According to DFT-HSE06, potassium magnesium rhodium hydride (KMgRhH6) (space group F-43m) has a calculated smallest direct gap of 4.672 eV.

At the DFT-HSE06 level, TiSi3C4 (space group P3m1) shows a calculated smallest direct gap of 2.187 eV.

According to DD-r²SCANH, zinc beryllium selenide (ZnBeSe2) (space group I-42d) (+3% shear strain between [110] and [001]) has a calculated smallest direct gap of 3.982 eV.

At the PBE0 level, delafossite CuAlO2 (space group R-3m) (+1.5% biaxial strain in the (10-10) plane) shows a calculated smallest direct gap of 4.828 eV.